DFT results

According to PBE+D3(BJ), PtSSe (space group P3m1, #156) (P3m1 ordered phase, 38% dissimilar pairs) has a volume of 19.7 Å^3/atom.
According to PBEsol, Ag₃Cu₂NiSn₂ (space group Pm, #6) ((001) plane strained biaxially by +4.5%) has a lattice parameter a of 5.165 Å, a length of lattice vector b of 4.675 Å, a lattice parameter c of 5.497 Å, a ρ_calc of 9.348 g cm⁻³, a mean nearest-neighbour distance of 2.677 Å and a shortest Ni nearest-neighbour distance of 2.587 Å.